{"formula": "gaseous CoI(CO)2⁺", "case": "quartet, cation of: dicarbonyliodocobalt", "xc": "ωB97X-D3(BJ)", "remark": "a ground state's spin is unsure", "internuclear separation R(Co–I) [Å]": 2.404, "center-to-ligand Co-C separation [Å]": 2.027, "angle subtended at Co by two C atoms [degrees]": 146, "C-Co-I bond angle [degrees]": 107}
{"formula": "gaseous CoI2⁺", "case": "quintet, cation of: cobalt diiodide", "xc": "ωB97X-D3(BJ)", "remark": "a ground state's spin is unsure", "center-to-ligand Co-I separation [Å]": 2.404, "angle subtended at Co by two I atoms [degrees]": 180}